NbPt5Cu2 [I4/mmm]; DFT (LDA); computed band gap: 0.00 eV
orthorhombic MgLaLuO4 [Aem2]; SCAN; computed band gap: 4.42 eV
orthorhombic Bi3NbO7 [C2221], +2.4% (010) biaxial strain, out-of-plane dimension fixed; GW (G0W0@r²SCAN); computed band gap: 2.92 eV
rocksaline MgWN2; QSGW; computed band gap: 1.85 eV
monoclinic SrPb2SnTe3S [Pm], ε_[100] = +2%, uniaxial; vdW-DF2; computed band gap: 0.90 eV
Y2WMoSi2C [Cm], +2% uniaxial strain along [001]; DFT-HSE06; computed band gap: 0.00 eV
β-cristobalite SiO2 [I-42d], shear strain of +4.5% between the [100] and [001] directions; revPBE0; computed band gap: 8.33 eV [measured: unstrained SiO2 (amorphous, fused silica): band gap 8.7 eV]
hexagonal VAlO3 [P63/mmc]; DFT-PBEsol; computed band gap: 0.00 eV
trigonal SnZn7S7Se [P3m1]; DFT-PBEsol; computed band gap: 0.28 eV
Al7Ni5 [Pmm2]; N12; computed band gap: 0.00 eV
stannite-type Cu2HgGeS4, +2% (100) biaxial strain, out-of-plane dimension fixed; HSE12+SOC; computed band gap: 1.50 eV [measured: unstrained Cu2HgGeS4 (high-temperature orthorhombic, Pmn21): band gap 1.6 eV]
cubic ScNi4Zn [F-43m]; DFT-HSE06; computed band gap: 0.00 eV